With HSE06, we obtain for HgBiO2Cl (space group R-3m) a calculated smallest direct gap of 3.19 eV.